Calculated properties

AlCoB [P-62m, hexagonal]
functional: r2SCAN
net magnetic moment μ: 0.00 μB per atom

ordered Hg₀.₂₅Cd₀.₇₅Te [I-42m, tetragonal]
functional: r2SCAN+rVV10
net magnetic moment μ: 0.00 μB per atom

TiCu₂O₄ [Imma, orthorhombic]
functional: r2SCAN
net magnetic moment μ: 0.29 μB per atom

Mn₄KAs₃ [P4/mmm, tetragonal]
functional: r2SCAN+rVV10
net magnetic moment μ: 0.00 μB per atom

PtZnO₂ [R-3m, rhombohedral]
functional: r2SCAN
net magnetic moment μ: 0.00 μB per atom

Ti4Fe2Pd3Sn4 [P42/nmc]
functional: r2SCAN
remark: the magnetic order is undecided
net magnetic moment μ: 0.00 μB per atom

TiCuNd₂O₆ [P-1, triclinic]
functional: r2SCAN
remark: 4f moments left out
net magnetic moment μ: 0.00 μB per atom

Zn₃O₂Se [P4₂/mnm, tetragonal]
functional: r2SCAN+rVV10
net magnetic moment μ: 0.00 μB per atom